DFT results

When a C atom (bonded to 3 H and O) of intact adsorbed MeOH on monoclinic HfO2 with a fluorinated (001) face carrying bridging fluorine at an areal density of 7.6 nm⁻² (adsorbed at a surface density of 0.95 × 10¹⁴ per cm²) is calculated with r2SCAN ΔSCF on r2SCAN+rVV10 geometries (remark: its lab check passed, but had no case like this; one of several forms of this termination; the surface is metastable, as it has a lower form), the binding energy Eb of the carbon 1s level with respect to the vacuum level of the surface without adsorbates (calibrated to one measured line) is 292.48 eV.
When a C atom (in a molecule with no bond to the surface; bonded to H and 2 C; one of 3 alike) of intact adsorbed pyridine on OH-terminated amorphous SiO2 (4.1 OH nm⁻²) (adsorbed at a surface density of 0.69 × 10¹⁴ per cm²) is calculated with PBEsol ΔSCF on r2SCAN+rVV10 geometries (remark: its lab check passed, but had no case like this; one small patch, and a learned potential made the glass; the surface is metastable, as it has a lower form), the binding energy Eb of the carbon 1s level with respect to the vacuum level of the surface without adsorbates (calibrated to one measured line) is 290.61 eV.
We ran r2SCAN ΔSCF on r2SCAN+rVV10 geometries on a C atom (in C2H6N; bonded to 3 H and N; one of 2 alike) of reacted Ta(NMe2)5 (split into C8H24N4Ta (on Al and O) and C2H6N (on Al)) on bare (0001) surface of α-Al2O3 (adsorbed at a surface density of 0.73 × 10¹⁴ per cm²) (remark: its lab check passed, but had no case like this; other products may be lower) and found that its binding energy Eb of the carbon 1s level with respect to the vacuum level of the surface without adsorbates (calibrated to one measured line) is 289.96 eV.
When a C atom (bonded to H, 2 C and Ru; one of 5 alike) of intact adsorbed RuCpEt(CO)2 on Ru(0001), with a quarter layer of O in hcp hollows (2×2) (coverage 0.99 per nm²) is calculated with RPBE ΔSCF on r2SCAN+rVV10 geometries (remark: its lab check passed, but had no case like this; at best metastable, as a reacted form is lower), the C 1s core-level binding energy (CLBE, Fermi-level reference, aligned to one measured peak) is 284.74 eV.
We ran r2SCAN ΔSCF on r2SCAN+rVV10 geometries on a C atom (bonded to O and S, and to Si of the surface) of intact adsorbed COS on bare Si(100), with buckled dimers (p(2×2)) (coverage 0.85 per nm²) (remark: its lab check passed, but had no case like this; partly dissociated, with a bond stretched by over 18%; less sure, as electrons probably drifted into a level that the hole pulls down) and found that its binding energy Eb of the carbon 1s level with respect to the vacuum level of the surface without adsorbates (calibrated to one measured line) is 291.37 eV.